According to MACE-MPA-0 (machine-learned potential), MgNiGe₂ in Cmcm has a lowest optical phonon frequency at Γ (imaginary shown as negative) of 23.02 1/cm. At the MACE-MPA-0 (machine-learned potential) level, Ce₂Li₂O₂TeS in Imma shows a lowest optical phonon frequency at Γ (imaginary shown as negative) of 59.39 1/cm. At the rVV10 level, SbO₂IF₈ in P2₁/c (at 6 GPa) shows a lowest optical phonon frequency at Γ (imaginary shown as negative) of 63.62 1/cm. According to PET-OMat-S (machine-learned potential), ScPt₅ in P6/mmm has a lowest optical phonon frequency at Γ (imaginary shown as negative) of -76.15 1/cm. According to PET-OMat-S+D3(BJ) (machine-learned potential), C₂₈H₃₀O₂S₂ in P1̄ has a lowest optical phonon frequency at Γ (imaginary shown as negative) of 30.10 1/cm. At the vdW-DF level, CH₄ (methane) in I4̄3m shows a lowest optical phonon frequency at Γ (imaginary shown as negative) of 165.2 1/cm. According to GGA-PBEsol, Sc₃Ni₂Ag in P4/mmm has a lowest optical phonon frequency at Γ (imaginary shown as negative) of 80.79 1/cm. At the PET-MAD-S 1.6 (machine-learned potential) level, Pb₂Zn₄SSe₅ in Cm shows a lowest optical phonon frequency at Γ (imaginary shown as negative) of 35.00 1/cm. According to PET-OMat-S (machine-learned potential), Ag₇Zn₃ in C2/m has a lowest optical phonon frequency at Γ (imaginary shown as negative) of 35.31 1/cm. At the r²SCAN level, MnCoCd₂ in P4/mmm shows a lowest optical phonon frequency at Γ (imaginary shown as negative) of 98.05 1/cm. According to Stillinger-Weber (force field), Cd₂SeTe in P4̄m2 (+2% uniaxial strain along [100]) has a lowest optical phonon frequency at Γ (imaginary shown as negative) of 87.30 1/cm. According to PET-OMat-S (machine-learned potential), Hf₇Mn₂ in C2/m has a lowest optical phonon frequency at Γ (imaginary shown as negative) of 46.76 1/cm. At the EAM (force field) level, Pt5NiCu4 in P4/mmm shows a lowest optical phonon frequency at Γ (imaginary shown as negative) of 39.51 1/cm. At the HSEsol level, TiNi2Al in P4/mmm shows a lowest optical phonon frequency at Γ (imaginary shown as negative) of 151.1 1/cm. At the rVV10 level, C₂₆H₂₈N₄O₂ in P2₁/c shows a lowest optical phonon frequency at Γ (imaginary shown as negative) of 29.28 1/cm. At the SevenNet-l3i5 (machine-learned potential) level, Ti₂OF₅ in Imm2 shows a lowest optical phonon frequency at Γ (imaginary shown as negative) of 49.57 1/cm. At the SevenNet-l3i5 (machine-learned potential) level, Mn₃Co₄Pb in P4/mmm (remark: doubtful: it relaxed to a cell whose proportions differ from the given one's by over 8%) shows a lowest optical phonon frequency at Γ (imaginary shown as negative) of 92.64 1/cm. According to MACE-MPA-0 (machine-learned potential), LaRuGeSi in P2₁/m has a lowest optical phonon frequency at Γ (imaginary shown as negative) of 63.89 1/cm. At the DFT-LDA level, a sheet of Bi2O2ClBr shows a lowest optical phonon frequency at Γ (imaginary shown as negative) of 75.39 1/cm. According to MACE-MPA-0 (machine-learned potential), Zn₂InPN₄ in I4̄ has a lowest optical phonon frequency at Γ (imaginary shown as negative) of 139.1 1/cm. At the MACE-MPA-0 (machine-learned potential) level, LaMoN₂ in R3̄m shows a lowest optical phonon frequency at Γ (imaginary shown as negative) of 99.87 1/cm. At the HSE level, Ba₂SrTlO in P4/mmm shows a lowest optical phonon frequency at Γ (imaginary shown as negative) of 46.57 1/cm. At the PET-OMat-S (machine-learned potential) level, In₂TiF₆ in C2/m shows a lowest optical phonon frequency at Γ (imaginary shown as negative) of 34.52 1/cm. According to GGA-PBEsol, Cu₂Ag₃Sn in Cmmm has a lowest optical phonon frequency at Γ (imaginary shown as negative) of 76.77 1/cm.